| Compound | Symmetry | Case | Method | Lattice constant a [Å] | Lattice constant b [Å] | Lattice constant c [Å] | Density [g/cm³] | Mean distance to the nearest neighbour [Å] | Shortest distance from W to its first shell of neighbours [Å] |
|---|---|---|---|---|---|---|---|---|---|
| WMoS₃Se | Cm | +3% (100) biaxial strain | PBE+D3(BJ) | 24.05 | 3.282 | 5.685 | 6.754 | 2.443 | 2.412 |